Calculated properties

PBEsol run on Au-Ga-Bi compound Au4Ga3Bi3 (space group P3m1, #156), +1% equibiaxial strain in (0001) finished: calculated band gap = 0.0 eV
HSE06 run on GaSiSbN4 (space group R3) finished: volume = 17 Å³ per atom